Calculated properties

A neutral In vacancy (V(In)) in tetragonal In4AsSe3 (space group I4/mmm) (In-rich) was studied in r2SCAN+rVV10, where its defect formation energy equals 0.02 eV.
A neutral O vacancy (V(O)) in monoclinic SrCa4O5 (space group C2/m) (O-rich) was studied in r²SCAN, where its defect formation energy equals 7.18 eV.
Within r²SCAN, a neutral S vacancy in RbPt2S3 (space group R-3m) (S-rich) is found to have a defect formation energy of 2.70 eV.
A neutral Sr vacancy (V(Sr)) in orthorhombic SrPdGa2 (space group Cmcm) (Sr-rich) was studied in r²SCAN, where its defect formation energy equals 2.65 eV.
A neutral Ba vacancy (V(Ba)) in orthorhombic Ba2AgCd (space group Amm2) (Ba-rich) was studied in r²SCAN, where its defect formation energy equals 1.50 eV.
Within r2SCAN+rVV10, a neutral Se vacancy in Mg2In2Se5 (space group P-3m1) (Se-rich) is found to have a defect formation energy of 1.61 eV.
A neutral N vacancy (V(N)) in monoclinic Y5ThN6 (space group C2/m) (N-rich) was studied in r²SCAN, where its defect formation energy equals 4.31 eV.
Within r2SCAN+rVV10, a neutral Te vacancy (V(Te)) in tetragonal AgMg2GaTe4 (space group I-42m) (Te-rich) is found to have a defect formation energy of 2.95 eV.